| formula | symmetry | system | theory | remark | result |
|---|---|---|---|---|---|
| RbYOSe | Pmm2 | - | MACE-MPA-0 (machine-learned potential) | doubtful: it relaxed to a cell whose proportions differ from the given one's by over 8% | min. optical phonon freq. at Γ (imag. as negative) 27.30 cm-1 |
| Al<sub>4</sub>P<sub>3</sub>As | Amm2 | - | DFT-LDA | - | min. optical phonon freq. at Γ (imag. as negative) 82.42 cm-1 |
| NbFeSb half-Heusler | - | - | DFT-LDA | - | min. optical phonon freq. at Γ (imag. as negative) 215.2 cm-1 |
| Ti7NiSi8 | Cm | - | SevenNet-l3i5 (machine-learned potential) | - | min. optical phonon freq. at Γ (imag. as negative) 60.56 cm-1 |
| YSc<sub>2</sub>GaN<sub>4</sub> | P4mm | - | MACE-MPA-0 (machine-learned potential) | - | min. optical phonon freq. at Γ (imag. as negative) -205.2 cm-1 |
| MnPtP | F-43m | - | DFT (PBE) | - | min. optical phonon freq. at Γ (imag. as negative) 206.4 cm-1 |
| HfZrGe<sub>2</sub>O<sub>8</sub> | Cm | with the lattice vectors of HfZrTi<sub>2</sub>O<sub>8</sub> | DFT (PBEsol) | - | min. optical phonon freq. at Γ (imag. as negative) 104.0 cm-1; mean electronic dielectric constant ε<sub>∞</sub> 4.193; direction-averaged n(0) 2.048 |
| Ba3HfSn2O9 | Cmmm | - | MACE-MPA-0 (machine-learned potential) | - | min. optical phonon freq. at Γ (imag. as negative) 77.26 cm-1 |
| Al<sub>2</sub>PSb | R-3m | - | revPBE+D3(BJ) | - | min. optical phonon freq. at Γ (imag. as negative) 124.7 cm-1 |
| Rb<sub>2</sub>NbPAs | Immm | - | SevenNet-0 (machine-learned potential) | - | min. optical phonon freq. at Γ (imag. as negative) 12.95 cm-1 |
| layered LiNbO<sub>2</sub> | - | - | WC | - | min. optical phonon freq. at Γ (imag. as negative) 72.22 cm-1 |
| CdSnN<sub>2</sub> | R3m | - | rev-vdW-DF2 | - | min. optical phonon freq. at Γ (imag. as negative) 66.72 cm-1 |